Computed values

rhombohedral BaAl₂TiO₆ [R32] by r2SCAN meta-GGA -> directionally averaged hole effective mass (harmonic mean) 1.002 m0
Sc2In2GaN5 [Cm], +4.5% shear strain between [100] and [010] by DFT (PBEsol) (remark: doubtful) -> directionally averaged hole effective mass (harmonic mean) 0.490 m0
InCl₃ (indium(III) chloride), nanosheet by DFT (PBE) (remark: doubtful) -> directionally averaged hole effective mass (harmonic mean) 2.374 m0
rhombohedral AlH₃ (alane) [R3̄c], [0001] axis strained uniaxially by +1% by DFT (PBEsol) (remark: doubtful) -> directionally averaged hole effective mass (harmonic mean) 2.526 m0
hexagonal ordered Sc₀.₅Al₀.₅N [P6̄m2], cell parameters taken from GaAlN₂ by DFT (PBE) -> directionally averaged hole effective mass (harmonic mean) 0.360 m0
monoclinic GaSc₂BN₄ [Pm], cell parameters taken from GaAl₂BN₄ by r2SCAN meta-GGA -> directionally averaged hole effective mass (harmonic mean) 1.322 m0
orthorhombic Ba₂SrTi₃O₉ [Pmm2] by r2SCAN meta-GGA (remark: doubtful) -> directionally averaged hole effective mass (harmonic mean) 1.233 m0
orthorhombic ordered GaP₀.₇₅As₀.₂₅ [Amm2], pressure: 1.5 GPa by DFT (PBE) -> directionally averaged hole effective mass (harmonic mean) 0.172 m0
Pb2TiSnO6 [Fm-3m], +2% uniaxial strain along [110] by DFT (PBE) (remark: doubtful) -> directionally averaged hole effective mass (harmonic mean) 0.838 m0
monoclinic WCr₃O₁₂ [Pm] by rVV10 -> directionally averaged hole effective mass (harmonic mean) 2.309 m0
trigonal ordered ZnS₀.₆₂₅Se₀.₃₇₅ [P3m1] by DFT (PBE) -> directionally averaged hole effective mass (harmonic mean) 0.397 m0
GaAlO3 [R3c], +1% biaxial strain in the (0001) plane by PW91 -> directionally averaged hole effective mass (harmonic mean) 1.601 m0
PbBi₂Se₄, nanosheet, in-plane uniaxial ε = +3%, ⊥ shortest lattice translation by WC -> directionally averaged hole effective mass (harmonic mean) 0.784 m0, strain energy Es 4.976 meV/atom, σ2D (uniaxial, tensile positive) 2.428 N/m
tetragonal RbKBrI [P4/mmm], (001) in-plane biaxial strain of +3.6%, no out-of-plane cell relaxation by PBE+D3 -> directionally averaged hole effective mass (harmonic mean) 1.643 m0
monoclinic ZnN₂H₄Se [P2₁] by DFT-LDA -> directionally averaged hole effective mass (harmonic mean) 0.529 m0
K4HF3 [P4/mmm] by r2SCAN meta-GGA -> directionally averaged hole effective mass (harmonic mean) 1.625 m0
monoclinic MoSeS (molybdenum sulfide selenide) [C2/m], (100) in-plane biaxial strain of -2% by GFN1-xTB (tight binding) (remark: doubtful: it relaxed to a cell whose proportions differ from the given one's by over 8%) -> directionally averaged hole effective mass (harmonic mean) 1.401 m0, strain energy Es 8.291 meV/atom, average in-plane stress (tensile positive) -3.610 GPa
tetragonal Al₂BiSe₄ [P4/nnc] by MS2 -> directionally averaged hole effective mass (harmonic mean) 1.719 m0
In3GaSe3S, sheet, -1.2% biaxial strain in its plane by revPBE+D3(BJ) -> directionally averaged hole effective mass (harmonic mean) 0.300 m0
MgHgZnTe3 [Imm2], +2% uniaxial strain along [010] by PBEsol+U -> directionally averaged hole effective mass (harmonic mean) 0.165 m0
tetragonal NaLaZr₂O₆ [I4̄2m] by BLYP -> directionally averaged hole effective mass (harmonic mean) 1.335 m0
CaCrO4 [I41/amd], +1.5% biaxial strain in the (001) plane, other dimensions held by revPBE (remark: doubtful) -> directionally averaged hole effective mass (harmonic mean) 5.715 m0
cubic CdZnAl₄O₈ [F4̄3m], [110] axis strained uniaxially by +4.5% by DFT-LDA (remark: doubtful) -> directionally averaged hole effective mass (harmonic mean) 0.871 m0
trigonal Mg₂Zn₂Se₃Te [P3m1], cell parameters taken from Mg₂Cd₂Se₃Te by DFT (PBE) -> directionally averaged hole effective mass (harmonic mean) 0.423 m0
triclinic Mg₂Zn₂Si₄P₃N₅ [P1], [100] axis strained uniaxially by +2% by DFT (PBE) (remark: doubtful) -> directionally averaged hole effective mass (harmonic mean) 2.526 m0
luzonite Ga₀.₇₅Al₀.₂₅As by RPBE+D4 -> directionally averaged hole effective mass (harmonic mean) 0.149 m0
Cs2RbTaSe8 [I-42m] by r2SCAN meta-GGA -> directionally averaged hole effective mass (harmonic mean) 1.494 m0, shear modulus (VRH average) 7.23 GPa, polycrystalline Young's modulus (Hill) 18.75 GPa, stiffness matrix element C11 32.08 GPa, stiffness matrix element C12 10.79 GPa
RbLiF2 [C2/c], +0.8% uniaxial strain along [100] by DFT (PBEsol) (remark: doubtful) -> directionally averaged hole effective mass (harmonic mean) 6.437 m0
θ-aluminum oxide [C2/m], (001) in-plane biaxial strain of +0.8% by DFT (PBEsol) (remark: doubtful) -> directionally averaged hole effective mass (harmonic mean) 4.231 m0
Ba2TiPbO6 [Amm2], +2.4% biaxial strain in the (100) plane by DFT (PBE) -> directionally averaged hole effective mass (harmonic mean) 1.288 m0
WMoSe4, sheet, -2% biaxial strain in its plane by GFN1-xTB (tight binding) -> directionally averaged hole effective mass (harmonic mean) 1.005 m0, strain energy Es 8.922 meV/atom, mean in-plane stress (σxx + σyy)/2 (negative in compression) -2.335 N/m
BiSbS3 [C2] by GLLB-SC -> directionally averaged hole effective mass (harmonic mean) 0.685 m0